Simulation summary

formula; symmetry; system; expt.; theory; remark; result
monoclinic Ca2FeN2; C2/m; -; -; GGA-PBEsol; not the ground state; volume per atom 14.7 Å^3/atom
PtGeSb; P21/c; -; -; GGA-PBEsol; -; "a 6.470 Å; cell parameter along the b axis 6.434 Å; c-axis length 6.524 Å; mass density 10.65 g/cm^3; mean NN distance 2.545 Å; cell angle beta (conventional cell) 116.6 °"
Au2ClF3; C2; -; -; optB88-vdW; -; volume per atom 17.8 Å^3/atom
monoclinic HPbSeBr; C2/m; neutral Pb vacancy defect, 24-atom supercell, referenced to the pure elements; -; PET-OMat-S (machine-learned potential); doubtful: it includes the strain energy of another functional's geometry; defect formation energy 2.13 eV
tetragonal Sc5AgSe8; I-4m2; -; -; B1WC; -; "calculated largest energy gap near the Fermi level 2.083 eV; calculated highest occupied to lowest unoccupied eigenvalue gap 2.083 eV"
monoclinic Ga3AlP3As; Pm; -; -; HSE; -; calculated energy gap 2.01 eV
Cr16Si2Al9; Fmm2; far pair; -; GAM; -; density of states within about 0.4 eV of the Fermi energy 0.843 states/eV per atom
Nb5Ga3; I4/mcm; (101) surface, 4.5 Å film; -; HSE; -; density of states within about 0.2 eV of the Fermi energy 0.580 states/eV per atom
(10-11)-oriented rhombohedral Pd8AuSn6 surface; R-3; film thickness 12.4 Å; -; r²SCAN; -; work function φ 4.53 eV
triclinic RbSbS2; P-1; Pb at the Sb position (site 2 of 2), Pb doping level: 12.5%; -; HSE; -; "calculated largest energy gap near the Fermi level 1.426 eV; calculated highest occupied to lowest unoccupied eigenvalue gap 1.046 eV; total spin moment per cell 1 μB; highest spin magnetic moment among all atomic sites 0.212 μB"
MnPt3O6; Cmmm; neutral O interstitial, 30-atom cell; -; GGA-PBEsol; "not the ground state; doubtful: the moment doesn't fit the electron count, so bands are partly filled on this k-mesh"; "density of states within about 0.4 eV of the Fermi energy 0.260 states/eV per atom; spin polarisation of the electronic states near the Fermi level 9.33 %; total spin moment per cell 14.26 μB; highest spin magnetic moment among all atomic sites 4.004 μB"
Mg6TiO8; Fm-3m; neutral Ti interstitial, 30-atom cell; -; B3PW91; -; "calculated largest energy gap near the Fermi level 3.076 eV; calculated highest occupied to lowest unoccupied eigenvalue gap 2.106 eV; total spin moment per cell 1.999 μB; highest spin magnetic moment among all atomic sites 0.804 μB"
(110)-oriented orthorhombic ordered Si0.5Ge0.25Sn0.25 surface; Fmm2; hydrogen-terminated film, 13.0 Å thick; -; GGA-PBEsol; -; E_vac − E_CBM 3.99 eV
(001)-oriented orthorhombic Lu2ZrO5 surface; Cmcm; film thickness 10.7 Å; -; HISS+SOC; -; ionization potential (IP) 6.10 eV
beta-Si3N4; -; -; Si3N4 (amorphous): band gap = 5.0 eV (298 K); HSE06@PBE; -; "calculated largest energy gap near the Fermi level 5.807 eV; calculated highest occupied to lowest unoccupied eigenvalue gap 5.807 eV"
trigonal Ga8N5P3; P3m1; -; -; r²SCAN; -; "a 3.432 Å; c-axis length 22.56 Å"
CuInAl; Ima2; Zn substituting for Al, 12.5% Zn; -; GGA-PBEsol; -; density of states within about 0.4 eV of the Fermi energy 0.357 states/eV per atom
(010)-oriented monoclinic Sc2VC2 surface; C2/c; film thickness 14.5 Å; -; HSE; doubtful: it includes the strain energy of another functional's geometry; γ_surf 2.26 J/m^2
monoclinic ZrTi3V2Si6; Pm; neutral Si antisite on the Ti site (next to 8 Si and 4 Ti), supercell of 24 atoms; -; r²SCAN; -; density of states within about 0.4 eV of the Fermi energy 0.611 states/eV per atom
Mg8RuRh3Ir2Au2; Pm; -; -; r²SCAN; -; volume per atom 15.2 Å^3/atom
tetragonal Sr2MgZn4Si3; P-4m2; neutral N interstitial, 30-atom supercell, referenced to the pure elements; -; BEEF-vdW; doubtful: it includes the strain energy of another functional's geometry; defect formation energy 0.24 eV
monoclinic Ba6Sr5Ca; C2/m; -; -; r²SCAN; -; density of states within about 0.4 eV of the Fermi energy 1.517 states/eV per atom
UCoAs2; P4/nmm; (100) surface, 3.9 Å film; -; LDA+SOC; -; "density of states within about 0.2 eV of the Fermi energy 2.010 states/eV per atom; highest spin magnetic moment among all atomic sites 0.417 μB; max. abs. orbital moment on a single atom 0.644 μB"
trigonal MgZrSb2; P-3m1; -; -; DFT-LDA; -; "density of states within about 0.2 eV of the Fermi energy 0.341 states/eV per atom; average Fermi velocity 5.385 10⁵ m/s"